Task: estimate the DFT (r2SCAN) result for TlRbS (space group No. 156).
Answer: volume per atom 35 Å3/atom

Task: estimate the r²SCAN-L result for ZnZr2Sn (space group I4/mmm).
Answer: volume per atom 20 Å3/atom

Task: estimate the AM05 result for HgAgCsSe2 (space group No. 119).
Answer: volume per atom 28 Å3/atom

Task: estimate the DFT (r2SCAN) result for PbAg2BeSe4 (space group No. 82).
Answer: volume per atom 25 Å3/atom

Task: estimate the MACE-MPA-0+D3(BJ) (machine-learned potential) result for Ge2Bi2TeSe5 (space group No. 8).
Answer: volume per atom 28 Å3/atom

Q: What does hybrid DFT (HSE06) give for B4AlSb3As2 (space group No. 44) (uniaxially strained by +1.5% along [001])?
A: The volume per atom is 18 Å3/atom.

Task: estimate the rVV10 result for ZrHf2Se2Te4 (space group No. 156) (uniaxially strained by +0.8% along [11-20]).
Answer: volume per atom 30 Å3/atom

Q: What does WC give for RbSiH3 (space group No. 11)?
A: The volume per atom is 17 Å3/atom.

Q: What does vdW-DF-cx give for InAlN2 (space group I-42d) (-1% uniaxial strain along [001])?
A: The volume per atom is 13 Å3/atom.

Q: What does r²SCAN-L give for Bi3Ir4Hf4Sb (space group No. 215)?
A: The volume per atom is 22 Å3/atom.

Q: What does vdW-DF-cx give for ordered Mg0.6Cd0.4Se (space group No. 119)?
A: The volume per atom is 27 Å3/atom.

Task: estimate the DFT (r2SCAN) result for Li2SiTeO6 (space group R3).
Answer: volume per atom 10 Å3/atom

Task: estimate the DFT-PBEsol result for Ga2AlPAs2 (space group I-4m2) (-0.8% biaxial strain in the (001) plane).
Answer: volume per atom 22 Å3/atom

Task: estimate the DFT-PBEsol result for SnHgSr (space group No. 186) (uniaxially strained by +2% along [0001]).
Answer: volume per atom 28 Å3/atom

Q: What does DFT (LDA) give for ordered Hf0.5Ti0.5O2 (space group No. 11)?
A: The volume per atom is 10 Å3/atom.

Q: What does DFT (r2SCAN) give for BiTlLi2Br6 (space group No. 148)?
A: The volume per atom is 34 Å3/atom.

Q: What does DFT-PBEsol give for AlLaTe2 (space group No. 1)?
A: The volume per atom is 28 Å3/atom.

Task: estimate the PET-OMAD-S (machine-learned potential) result for SnPbS2 (space group No. 123).
Answer: volume per atom 25 Å3/atom

Q: What does r²SCAN+D3(BJ) give for CdNaRbO2 (space group No. 12)?
A: The volume per atom is 18 Å3/atom.

Task: estimate the hybrid DFT (HSE06) result for Sn3Ag2Ca (space group No. 191).
Answer: volume per atom 26 Å3/atom

Task: estimate the DFT (LDA) result for PtIr2 (space group No. 71).
Answer: volume per atom 14 Å3/atom

Q: What does DFT-PBEsol give for Sr2AlAsO6 (space group Fm-3m) (+2% uniaxial strain along [111])?
A: The volume per atom is 11 Å3/atom.

Task: estimate the r²SCAN+SOC result for ZrCu2P2 (space group No. 164) (uniaxially strained by +4.5% along [0001]).
Answer: volume per atom 16 Å3/atom

Q: What does DFT (LDA) give for Rb4KH5 (space group R-3m)?
A: The volume per atom is 24 Å3/atom.